{"formula": "a-Al2O3 (7.2 OH/nm²)", "case": "reaction O-H* + MoO2(acac)2 → O-MoO2(acac)* + Hacac (MoO2(acac)2 = bis(acetylacetonato)dioxomolybdenum) at a full inhibitor layer of (dimethylamino)trimethylsilane (bound by SiMe3(NMe2) + H* → SiC3H9* + C2H7N; 2.7 per nm²), less one molecule per cell,, 1.11 nm² cell", "xc": "ωB97M-V//r²SCAN+rVV10", "remark": "not checked against measurements; crowded by its periodic images; one patch of a glass that a learned potential made; the slab has a lower form", "barrier height measured from the adsorbed state [eV]": 0.96}
{"formula": "aminated m-HfO2(001) with 3.8 bridging NH2/nm² and 3.8 bridging OH/nm²", "case": "reaction Ru(EtCp)2 → Ru(EtCp)* + EtCp* (Ru(EtCp)2 = bis(ethylcyclopentadienyl)ruthenium), 1.06 nm² cell", "xc": "rev-vdW-DF2//r²SCAN+rVV10", "remark": "r2SCAN+rVV10 missed its lab check on barriers; a lower path may exist; crowded by its periodic images; the slab has a lower form", "barrier height measured from the adsorbed state [eV]": 3.26, "apparent barrier (transition state vs. separated reactants) [eV]": 2.44}
{"formula": "amorphous SiO2 with 4.1 × 10¹⁴ F atoms/cm²", "case": "reaction F* + MoOCl4 → MoOFCl4* (bound by one of its O in the place of that F), 1.45 nm² cell", "xc": "optB88-vdW//r²SCAN+rVV10", "remark": "r2SCAN+rVV10 missed its lab check on barriers; one patch of a glass that a learned potential made; the slab has a lower form", "barrier height measured from the adsorbed state [eV]": 1.48, "apparent barrier (transition state vs. separated reactants) [eV]": 0.62}
{"formula": "amorphous MoO3 with 4.1 OH per nm² (a model of molybdenum's native oxide), carrying the product of O-H* + Ru(EtCp)(dmpd) → O-Ru(EtCp)* + Hdmpd", "case": "reaction Ru(EtCp)* + H2 → RuH* + EtCpH, 1.46 nm² cell", "xc": "r²SCAN+rVV10", "remark": "not checked against measurements; from a constrained structure, not a true saddle; one patch of a glass that a learned potential made; the precursor's own reaction is doubtful", "barrier height measured from the adsorbed state [eV]": 1.03, "apparent barrier (transition state vs. separated reactants) [eV]": 0.95}